Simulation summary

crystal	case	functional	remark	²⁹Si isotropic hf coupling (A_xx + A_yy + A_zz)/3 [MHz]	anisotropic ²⁹Si hyperfine constant b (A∥ = a + 2b) [MHz]
silicon (Si)	complex of C at a substitutional site and C at an interstitial site (C(Si)–C(i)), charge 0, spin 1, about D2d symmetry, nucleus: Si with 4 Si at 2.35 Å, 3.43 Å from the atom with the most spin, mean of 8 alike	HSE	the isotropic part lacks core polarization	-17.9	-2.24